DFT results

HSE06 hybrid DFT run on monoclinic Na2ScBiSe2S2 [No. 10], +1.5% biaxial strain in the (001) plane, other dimensions held finished: ⟨dNN⟩ = 2.776 Å, smallest first-neighbour distance of selenium = 2.764 Å, longest Se bond length in the first coordination shell = 3.011 Å
GGA-PBEsol run on hexagonal Co2Au2CuSb [No. 187] finished: ⟨dNN⟩ = 2.533 Å, lattice parameter a = 4.283 Å, mean distance between the copper site and the 11 closest atoms = 2.710 Å
r2SCAN meta-GGA run on monoclinic Hf2Fe7 [No. 12], +3.38% shear strain between [100] and [010] finished: ⟨dNN⟩ = 2.509 Å, smallest first-neighbour distance of iron = 2.381 Å, longest Fe bond length in the first coordination shell = 2.873 Å
HSE06+D3 run on monoclinic C6Br4O6Ru2 [No. 12], +2.4% shear strain between [100] and [010] finished: ⟨dNN⟩ = 1.536 Å, smallest first-neighbour distance of oxygen = 1.136 Å, longest O bond length in the first coordination shell = 1.138 Å
r2SCAN meta-GGA run on CaSnN2 [Pmmn], on the lattice of CaTiN2 finished: ⟨dNN⟩ = 1.999 Å, mean distance between the tin site and the 5 closest atoms = 2.050 Å
GGA-PBEsol run on hexagonal PdNi5 [No. 189], on the lattice of MnNi5 finished: ⟨dNN⟩ = 2.440 Å, mean distance between the palladium site and the 12 closest atoms = 2.487 Å
r2SCAN meta-GGA run on Ba6NiAu [P-31c], on the lattice of Ba6NiCu finished: ⟨dNN⟩ = 3.128 Å, mean distance between the gold site and the 6 closest atoms = 3.279 Å
GGA-PBEsol run on tetragonal Nb3ZnIn2 [No. 123], on the lattice of Zr3ZnIn2 finished: ⟨dNN⟩ = 2.967 Å, mean distance between the niobium site and the 12 closest atoms = 3.054 Å
r2SCAN meta-GGA run on rhombohedral BaCaBiBr [No. 166], on the lattice of BaCaSbBr finished: ⟨dNN⟩ = 3.212 Å, mean distance between the bismuth site and the 4 closest atoms = 3.199 Å
r2SCAN meta-GGA run on rhombohedral Sc4PdPt2Ga [No. 166], +1.5% uniaxial strain along [0001], other dimensions held finished: ⟨dNN⟩ = 2.841 Å, smallest first-neighbour distance of scandium = 2.824 Å, longest Sc bond length in the first coordination shell = 3.309 Å
HSE06 hybrid DFT run on monoclinic ordered BaGeAs0.5P1.5 [No. 5], +1.6% uniaxial strain along [001], other dimensions held finished: ⟨dNN⟩ = 2.573 Å, smallest first-neighbour distance of phosphorus = 2.335 Å, longest P bond length in the first coordination shell = 2.343 Å
r2SCAN meta-GGA run on Cs2NaZnF6 [Fm-3m], +1% biaxial strain in the (111) plane, other dimensions held finished: ⟨dNN⟩ = 2.239 Å, smallest first-neighbour distance of fluorine = 1.971 Å, longest F bond length in the first coordination shell = 1.971 Å
r2SCAN meta-GGA run on hexagonal NbB2 [No. 194], on the lattice of WB2 finished: ⟨dNN⟩ = 1.921 Å, mean distance between the niobium site and the 10 closest atoms = 2.343 Å
r2SCAN meta-GGA run on orthorhombic ordered AlP0.2As0.8 [No. 44], on the lattice of Ga5PAs4 finished: ⟨dNN⟩ = 2.418 Å, mean distance between the aluminum site and the 4 closest atoms = 2.435 Å
r2SCAN meta-GGA run on monoclinic Pb4Ge7C5 [No. 6], on the lattice of Sn4Ge7C5 finished: ⟨dNN⟩ = 2.067 Å, d_avg (Pb site to first-shell neighbours) = 2.981 Å
r2SCAN+D3(BJ) run on rhombohedral TaS2 [No. 166], +2.25% shear strain between [11-20] and [0001] finished: ⟨dNN⟩ = 2.464 Å, smallest first-neighbour distance of tantalum = 2.464 Å, longest Ta bond length in the first coordination shell = 2.466 Å
r2SCAN meta-GGA run on cubic PtO2 [No. 205], +2.4% biaxial strain in the (111) plane, other dimensions held finished: ⟨dNN⟩ = 2.039 Å, smallest first-neighbour distance of oxygen = 2.033 Å, longest O bond length in the first coordination shell = 2.063 Å
r2SCAN meta-GGA run on orthorhombic PtSSe [No. 24], on the lattice of SnSSe finished: ⟨dNN⟩ = 2.288 Å, mean distance between the platinum site and the 4 closest atoms = 2.314 Å
r2SCAN meta-GGA run on Mo2As3 [C2/m], +2% uniaxial strain along [001], other dimensions held finished: ⟨dNN⟩ = 2.520 Å, smallest first-neighbour distance of arsenic = 2.495 Å, longest As bond length in the first coordination shell = 2.632 Å
GGA-PBEsol run on rhombohedral MoFeIrPb [No. 160], on the lattice of MoFeIrGe finished: ⟨dNN⟩ = 2.595 Å, mean distance between the lead site and the 8 closest atoms = 2.599 Å
r2SCAN meta-GGA run on orthorhombic HfNb2Pd15Si3 [No. 65], +1.6% uniaxial strain along [010], other dimensions held finished: ⟨dNN⟩ = 2.559 Å, smallest first-neighbour distance of silicon = 2.461 Å, longest Si bond length in the first coordination shell = 2.470 Å
r2SCAN meta-GGA run on Sc2IrCoGa4 [Amm2], +2% biaxial strain in the (001) plane, other dimensions held finished: ⟨dNN⟩ = 2.538 Å, smallest first-neighbour distance of iridium = 2.554 Å, longest Ir bond length in the first coordination shell = 2.923 Å
GGA-PBEsol run on tetragonal FeNi3 [No. 123], on the lattice of FePt3 finished: ⟨dNN⟩ = 2.702 Å, mean distance between the nickel site and the 12 closest atoms = 2.724 Å
GGA-PBEsol run on trigonal BaTiSe3 [No. 156], +1.5% shear strain between [0001] and [11-20] finished: ⟨dNN⟩ = 2.688 Å, smallest first-neighbour distance of barium = 3.121 Å, longest Ba bond length in the first coordination shell = 3.380 Å
r2SCAN meta-GGA run on orthorhombic Zr2V2CN3 [No. 65], on the lattice of Ti2V2CN3 finished: ⟨dNN⟩ = 2.046 Å, mean distance between the zirconium site and the 6 closest atoms = 2.096 Å
r2SCAN meta-GGA run on rhombohedral Ti2Co3Ir [No. 166], +2.25% shear strain between [11-20] and [0001] finished: ⟨dNN⟩ = 2.485 Å, smallest first-neighbour distance of titanium = 2.733 Å, longest Ti bond length in the first coordination shell = 2.942 Å
r2SCAN meta-GGA run on rhombohedral Ti7Mo6 [No. 166], on the lattice of Ti7Cr6 finished: ⟨dNN⟩ = 2.499 Å, mean distance between the molybdenum site and the 12 closest atoms = 2.679 Å
r2SCAN+D3(BJ) run on monoclinic ordered WSe1.25Te0.75 [No. 8], +3.6% uniaxial strain along [010], other dimensions held finished: ⟨dNN⟩ = 2.575 Å, smallest first-neighbour distance of tellurium = 2.709 Å, longest Te bond length in the first coordination shell = 2.732 Å
HSE06 hybrid DFT run on HfO2 [Pbcn], +1.5% uniaxial strain along [001], other dimensions held finished: ⟨dNN⟩ = 2.043 Å, smallest first-neighbour distance of hafnium = 2.043 Å, longest Hf bond length in the first coordination shell = 2.148 Å
r2SCAN meta-GGA run on BaSr2Ti3O9 [P4/mmm], +1% biaxial strain in the (100) plane, other dimensions held finished: ⟨dNN⟩ = 2.137 Å, smallest first-neighbour distance of strontium = 2.762 Å, longest Sr bond length in the first coordination shell = 2.801 Å
HSE06 hybrid DFT run on Ga4AlAs3Sb2 [Imm2], +1.5% biaxial strain in the (100) plane, other dimensions held finished: ⟨dNN⟩ = 2.548 Å, smallest first-neighbour distance of antimony = 2.631 Å, longest Sb bond length in the first coordination shell = 2.645 Å
GGA-PBEsol run on PuI3, 2D sheet finished: ⟨dNN⟩ = 3.115 Å, vertical distance between the top and bottom atoms = 4.839 Å, lattice parameter a = 4.145 Å, cell length b = 9.732 Å, d_avg (I site to first-shell neighbours) = 3.505 Å